formula	symmetry	lab value	theory	density [g/cm³]	energy above competing phases [meV/atom]	cohesive energy [eV/atom]	states at Fermi level [per eV per atom]
hexagonal ZrAl	P-6m2, No. 187	ZrAl (Cmcm): density = 5.022 g/cm³ (X-ray density)	r2SCAN	5.10	76	5.11	0.49